(101)-oriented α-cristobalite SiO2 with 4.9 single surface silanol groups per square nanometer, etch step (*O)SnF3 + HF(g) + H2O(g) → *OH + H2O(g) + SnF4(g) (HF breaking the last Sn-O back bond, with H2O as the proton's relay; once the site has reacted with 2 HF; Sn in place of the reacting Si atom; the site also has a dative bond to *OH), 1.63 nm² cell | HSE06-D3(BJ)//r²SCAN+rVV10 with a ωB97M-V cluster correction (remark: not checked against measurements; a lower adsorbed state, with the proton already passed, may exist; a proton is already shared or passed in the adsorbed state) | pre-reaction coadsorption energy of the two molecules (negative values indicate binding) -1.49 eV
RuSi (space group #221), isolated [100] wire in vacuum, 0.81 nm in diameter,, 12 atoms per repeat, as Ru6Si6, 300 K, current along the wire | PBEsol + non-self-consistent spin-orbit coupling on rescaled r²SCAN geometries (remark: not checked against measurements; functionals differ widely on its moments; its moments gain little, and may vanish with more k-points) | Sharvin conductance 5.93 G₀ | ballistic conductance per unit cross-sectional area 0.904 ×10¹⁵ S/m² | ballistic conductance per unit area normalised by its bulk value 2.06 | CRTA conductivity divided by the bulk value at identical τ 0.727
bare Rh(111) slab, surface Rh atom (bonded to 9 Rh, and to N of the adsorbate; 0.1 Å above the adsorbate-free surface's top heavy atom; one of 2 alike) beside intact adsorbed NH2, coverage 1.01 per nm² | RPBE ΔSCF on r²SCAN+rVV10 geometries | Rh 3d5/2 core-electron binding energy (CEBE) from EF on a scale anchored to one measured line 307.13 eV | Rh 3d5/2 CLS relative to the substrate component -0.09 eV
gas-phase dissociative ionization e⁻ + Mg(NEt2)(OH) → Mg(OH) + NEt2⁺ (rearranged) + 2 e⁻ | PBE0-D3(BJ)//ωB97X-D3(BJ) (remark: not checked against measurements) | 0 K thermochemical threshold energy 7.97 eV
GaN (space group P63mc), wurtzite structure, in tension along [0001], other stresses relaxed | r2SCAN | smallest gallium–nitrogen separation at maximum stress between atoms that were neighbours at zero strain 1.96 Å | max. Ga-N interatomic distance at max. stress (zero-strain neighbor list) 2.22 Å
bare Cu(111) slab, C atom (bonded to 3 H and C; 3.4 Å above the adsorbate-free surface's top heavy atom; one of 2 alike) of intact adsorbed AlEt3, coverage 1.14 per nm² | RPBE ΔSCF on r²SCAN+rVV10 geometries (remark: its lab check passed, but had no case like this) | C 1s core-electron binding energy (CEBE) from EF on a scale anchored to one measured line 284.19 eV
zinc-blende Si0.5Ge0.5, Cr at the Si position, an ordered alloy, net spin 2 μB at charge 0 and 3 μB at charge -1 | HISS (remark: may be a broken-symmetry spin state; such barriers missed their lab check, and real ones can be far lower) | Marcus activation energy for electron capture by the defect in charge state 0 0.37 eV | hole capture barrier from Marcus theory (initial charge state -1) 0.70 eV
EtOH adsorbed on bare β-Mo2N(001), coverage 0.69 per nm², intact | r²SCAN+rVV10 (remark: this method missed its lab check; the surface is metastable, as it has a lower form) | adsorbate binding energy Eb (more negative = stronger binding) -1.13 eV
O-vacancy defect near the interface of an amorphous HfO2 film on amorphous InGa3Zn2O8, 5.5 Å into the amorphous HfO2 from interface 2, total charge 0, reaction: the O vacancy + H2 → 2 H on its cations | r2SCAN (remark: one path at one site in one model; the start was held apart, and is no minimum; the H2 is bound to the site; may include a change elsewhere in the stack; more than one step, with one saddle converged; a lower spin state wasn't relaxed; not checked against measurements) | ETS − EIS 0.22 eV
wurtzite-type AlN with gallium substituted on 4.17% and lutetium on 4.17% of the cation sites, stress-free, one quasi-random Al44Ga2Lu2N48 cell | r²SCAN+rVV10 (remark: the same calculation in HSE06 missed its lab check) | computed electronic band gap (counting any defect levels) 4.57 eV
AlMe3 adsorbed on bare rutile SnO2(110), coverage 0.78 per nm², reacted: split into AlCH3 (on O) and C2H6 (unbound), 2 Al-C bonds opened and 1 C-C bond formed | rev-vdW-DF2//r²SCAN+rVV10 (remark: not checked against measurements; electrons probably enter the slab's conduction band, so it's sensitive to the cell and method; depends on the slab's thickness; counts from the monomer, though the vapour can be largely dimers; other products may be lower) | adsorption energy of the reacted state relative to the gas-phase molecule (negative if exothermic) -4.29 eV
interstitial O in amorphous In-Ga-Zn oxide (In:Ga:Zn = 1:4:1), at a site where it rests at charge 0 as a peroxide ion, with O bonded to Ga at 1.92 Å, Ga at 1.95 Å, and O bonded to Zn at 2.07 Å, In at 2.25 Å | HSE06 (remark: a learned potential made the glass; not checked against measurements, and a related check on crystals missed; the RPA puts such levels lower in energy; one site in one model) | charge-state transition level (0/-2) under the CBM 1.37 eV
formation of W(OH)2Cl4 from WOCl4 and H2O via gas-phase addition | transition-state theory with Eckart tunneling on PBE0-D3(BJ)//ωB97X-D3(BJ) (remark: not checked against measurements; may be far slower at low pressure) | log10 k at 100 °C (high-pressure limit, k in cm³ molecule⁻¹ s⁻¹) -24.4 | log10 k at 200 °C (high-pressure limit, k in cm³ molecule⁻¹ s⁻¹) -22.2 | log10 k at 300 °C (high-pressure limit, k in cm³ molecule⁻¹ s⁻¹) -20.6 | log10 k at 400 °C (high-pressure limit, k in cm³ molecule⁻¹ s⁻¹) -19.5
bcc Mo(110) / Ir2Si-terminated MnP-type IrSi(101) junction, listed from the bottom up, matched at 15:4 surface cells, strained by up to 2.7%, close-packed rows parallel | r2SCAN (remark: this method missed its lab check; an idealized interface; a lower structure may exist) | work of adhesion between lower molybdenum and upper IrSi 4.08 J/m²
4H-SiC (P63mc) with Ge on 1.56% of the Si sites (7.6×10²⁰ cm⁻³), periodic array of neutral dopants, site beside 4 C (hexagonal), at the undoped r2SCAN lattice, site symmetry 3m, no spin-orbit coupling | HSE06 on r²SCAN geometries (remark: not checked against measurements; another form is close in energy, and other methods may prefer it) | M_rms·V_cell for dopant scattering of electrons (q = 1.18 Å⁻¹, states 0.00 eV from Ec) 5 eV Å³
clean amorphous Al2O3 surface, O atom (bonded to O and Al of the surface) of adsorbed atomic O, coverage 0.90 per nm² | HSE06 ΔSCF on r²SCAN+rVV10 geometries (remark: not checked against measurements; one small patch, and a learned potential made the glass; less sure, as electrons probably drifted into a level that the hole pulls down) | O 1s binding energy shift relative to O bonded to 2 H in gas-phase H2O -2.42 eV